DFT results

At the r2SCAN+D3(BJ) level, Y2GeBr2 (C2/m) shows a computed E$_{gap}$ of 0.32 eV. According to PET-OMAD-S (machine-learned potential), K1 Rh1 Se2 (R3m) (+3% biaxial strain in (0001), no Poisson relaxation) has a softest optical mode frequency at q = 0 (negative if unstable) of 89.02 1/cm. According to DFT (PBEsol), CdIn2S4 (I-42m) (+3% shear strain between [001] and [100]) (remark: without LO-TO splitting) has an ω$_{max}$(Γ) of 322 1/cm. Measurements on unstrained CdIn2S4 (spinel, Fd-3m) find a highest zone-centre phonon of 374 cm⁻¹ (76 K, A1g, Raman). At the LDA (VWN) level, S1 Se3 Ti2 (Pm) shows a near-Fermi-level density of states (DOS, window half-width ≈ 0.2 eV) of 0.292 states/eV per atom. According to r2SCAN meta-GGA, Be1 Cd4 Se2 Te3 (Cm) has an electron effective mass m* of 0.12 m_0. At the PET-OMat-S (machine-learned potential) level, Al1 Cr5 (P4/mmm) shows a cell volume per atom of 12.5 A^3/atom. At the HSE06 hybrid DFT level, LaAuGe2 (R-3m) shows a near-Fermi-level density of states (DOS, window half-width ≈ 0.2 eV) of 0.189 states/eV per atom, an average band velocity magnitude at E$_{F}$ of 5.991 10⁵ m/s, a VRH shear modulus G of 30.42 GPa, a Hill Young's modulus E$_{H}$ of 81.91 GPa, a second-order elastic constant C$_{11}$ of 152.7 GPa and a second-order elastic constant C$_{12}$ of 70.04 GPa. According to HSE06 hybrid DFT, Fr4Na4Te3Se (I4mm) has a computed E$_{gap}$ of 2.40 eV. According to DFT (PBEsol), Ge5 Si3 (Pm) (remark: without LO-TO splitting) has an ω$_{max}$(Γ) of 401 1/cm. At the DFT (PBEsol) level, Au1 Ni1 Ti2 (P4mm) shows a formation energy of -0.40 eV per atom. At the AM05 level, O2 Sr1 (Cmcm) (biaxial ε$_{∥}$ = -1%, (001) plane) shows a relative permittivity ε$_{r}$ (electronic contribution, averaged over directions) of 2.839 and an isotropically averaged refractive index n(λ → ∞) of 1.685. According to HSE06 hybrid DFT, Cd1 Mg1 S1 Se2 Zn1 (Cc) has a cell volume per atom of 24.8 A^3/atom. According to DFT (PBEsol), Ge2 Si1 Sn1 (P3m1) has a near-Fermi-level density of states (DOS, window half-width ≈ 0.2 eV) of 0.106 states/eV per atom. According to mBEEF, In1 Pd3 (Pm$\bar{3}$m) (+1% axial strain in the [001] direction) has a near-Fermi-level density of states (DOS, window half-width ≈ 0.2 eV) of 0.781 states/eV per atom, an average band velocity magnitude at E$_{F}$ of 3.705 10⁵ m/s, a ΔE vs. the undeformed cell of 0.210 meV per atom and a uniaxial normal stress (compression negative) of 0.438 GPa. At the HSE06 hybrid DFT level, Ag1 Hf4 N2 S1 (P$\bar{6}$m2) shows a computed E$_{gap}$ of 0.00 eV. At the DFT (PBEsol) level, In1 Ir2 Zr1 (P4/mmm) (remark: without LO-TO splitting) shows an ω$_{max}$(Γ) of 211 1/cm.